Q: What does r2SCAN+U shifted to the HSE06 gap give for triclinic Ra2Fe(HP2O7)(P2O7) in No. 1?
A: The refractive index at 589 nm (at 38° from b) is 1.69, the refractive index at 589 nm (at 34° from c) is 1.72 and the refractive index at 589 nm (at 46° from a) is 1.73.